cubic TiS₂ / r2SCAN, harmonic / lowest zone-center optical phonon frequency from r2SCAN (imaginary modes shown as negative) -59 cm⁻¹ / maximum Γ-point phonon frequency ω_max (r²SCAN, no non-analytic term correction) 382 cm⁻¹ / r2SCAN minimum phonon frequency ω_min over cell-doubling modes (< 0 if imaginary) 45 cm⁻¹ / softest unstable phonon frequency calculated with the r2SCAN functional (negative, or 0 if there is none) -59 cm⁻¹ / highest r2SCAN phonon frequency 394 cm⁻¹
BaTi6O13 (P-1), Cl on O's site / the study of a defect in HSE06 (with r2SCAN's lattice and size correction) / HSE06 donor charge transition level below the conduction band minimum 0.67 eV / min(ET − EV, EC − ET) for the deepest defect level in HSE06 0.67 eV
Ti₄MnBi₂ (I4/mcm) / r²SCAN / modulus of rigidity (G) 54 GPa / elastic modulus 133 GPa
Ti5Al2C3 (R-3m), dilute Bi solute / r²SCAN / E_sol(Bi) -0.84 eV / enthalpy of dissolution per Bi atom at saturation -0.54 eV / lattice volume change per dissolved bismuth atom 4.4 Å3
Bi12Ta3ReO28 (P1) / r²SCAN / highest magnetic moment on any atom 0.79 μ_B / saturation magnetisation μ_0M_s 0.00 T / FM stabilisation energy against the most favourable competing order -4 meV per magnetic atom
K₂PbO₂ (P1̄) / r2SCAN+rVV10 / ρ 4.84 g/cm3 / E_hull (compound itself excluded from the hull) -8 meV per atom / E_coh 3.57 eV atom⁻¹
Sc₃Mg₄Al (001) (Immm) / r²SCAN (remark: on the ScMg side of (001), next to Mg and Sc) / H₂ dissociated-state energy with the fragments next to each other (r2SCAN meta-GGA) -2.32 eV
Cu2HgSnS4 (I-42m) / r2SCAN+rVV10 / elongation of the Wulff polyhedron 1 / Wulff shape flatness 1.161 / relative area of the most exposed facet family in the Wulff construction 29 % / weighted surface energy of the Wulff shape 0.57 J/m2 / nanoparticle formation energy (size 5 nm) -0.293 eV atom⁻¹ / equilibrium crystal shape (ECS) sphericity Ψ 0.95